According to DFT (PBEsol), RuCu5 (space group Cmmm) (at 5 GPa) has a D(E) averaged from about 0.2 eV below to about 0.2 eV above E_F of 0.806 states/eV per atom, a Hill-averaged shear modulus G_H of 62.10 GPa, an isotropic Young's modulus in the Voigt–Reuss–Hill (VRH) scheme of 169.9 GPa, a Hill-averaged Poisson ratio of 0.368, a polycrystalline longitudinal elastic wave velocity v_l of 5.429 km s⁻¹ and an isotropic aggregate V_S of 2.481 km s⁻¹.

According to MVS, Ta3V4 (space group I4/mmm) has a D(E) averaged from about 0.2 eV below to about 0.2 eV above E_F of 1.431 states/eV per atom.

According to rev-vdW-DF2, the tantalum selenide TaSe2 (space group Fmm2) has a D(E) averaged from about 0.2 eV below to about 0.2 eV above E_F of 0.818 states/eV per atom and an average v_F of 2.592 10⁵ m/s.

At the DFT-LDA level, FeGa2 (space group P4/mmm) (remark: not the ground state; doubtful) shows a D(E) averaged from about 0.2 eV below to about 0.2 eV above E_F of 0.634 states/eV per atom and an average v_F of 4.465 10⁵ m/s.

At the r²SCAN-L level, the hafnium tantalum antimonide Hf2Ta3Sb4 (space group Cm) shows a D(E) averaged from about 0.2 eV below to about 0.2 eV above E_F of 0.590 states/eV per atom.

At the WC level, the Ta-Os compound Ta5Os (space group P4/mmm) shows a D(E) averaged from about 0.2 eV below to about 0.2 eV above E_F of 0.706 states/eV per atom.

At the DFT (PBEsol) level, TiGe2 (space group I4/mmm) shows a D(E) averaged from about 0.2 eV below to about 0.2 eV above E_F of 0.913 states/eV per atom and an average v_F of 4.265 10⁵ m/s.

According to rev-vdW-DF2, MnP-type AsMo has a D(E) averaged from about 0.2 eV below to about 0.2 eV above E_F of 0.610 states/eV per atom.

At the r²SCAN+SOC level, the Mn-Ir-Co-Al compound MnIrCoAl (space group P4/nmm) (+2.4% uniaxial strain along [001]) shows a D(E) averaged from about 0.2 eV below to about 0.2 eV above E_F of 0.595 states/eV per atom, a maximum spin magnetic moment on a single atom of 3.367 Bohr magnetons and a largest absolute orbital contribution to an atom's magnetic moment of 0.034 Bohr magnetons.

At the HSE06 hybrid DFT level, Bi2SSb (space group R-3m) (remark: doubtful) shows a D(E) averaged from about 0.2 eV below to about 0.2 eV above E_F of 0.516 states/eV per atom and an average v_F of 9.727 10⁵ m/s.

At the rVV10 level, Y3CoAl3Si2 (space group P-62m) (+3% shear strain between [0001] and [1-100]) shows a D(E) averaged from about 0.2 eV below to about 0.2 eV above E_F of 0.296 states/eV per atom, an energy difference ΔE with respect to the unstrained lattice of 5.182 meV/atom and a τ of 2.914 GPa.

At the DFT (PBEsol) level, L12 Fe3Ga (space group Pm-3m) (-1.5% uniaxial strain along [111]) shows a D(E) averaged from about 0.2 eV below to about 0.2 eV above E_F of 0.565 states/eV per atom, an average v_F of 2.647 10⁵ m/s, a spin polarization P close to the Fermi level of -0.64 %, a maximum spin magnetic moment on a single atom of 2.291 Bohr magnetons, a magnetocrystalline anisotropy energy (positive for an easy axis) of -0.010 meV/atom and a magnetocrystalline anisotropy energy density (positive for an easy axis) of -0.134 MJ/m³. As measured, unstrained Fe3Ga (Fm-3m) has an ordered moment of 2.18 μB (for Fe, 298 K, site D).

According to r2SCAN meta-GGA, Ni3Ge4 (space group C2/m) has a D(E) averaged from about 0.2 eV below to about 0.2 eV above E_F of 0.385 states/eV per atom.

According to BLYP, Mg4AlSe5 (space group I4/mmm) has a D(E) averaged from about 0.2 eV below to about 0.2 eV above E_F of 0.084 states/eV per atom.

At the optB88-vdW level, the Mg-Ta-Cu compound MgTaCu4 (space group F-43m) (+1.5% biaxial strain in the (001) plane, other dimensions held) shows a D(E) averaged from about 0.2 eV below to about 0.2 eV above E_F of 0.743 states/eV per atom.

At the r2SCAN meta-GGA level, WPt5 (space group P4/mmm) (on the lattice of CrPt5) (remark: doubtful: the average over energy may be far from the value at the Fermi level itself, and can even change the other way) shows a D(E) averaged from about 0.2 eV below to about 0.2 eV above E_F of 1.153 states/eV per atom.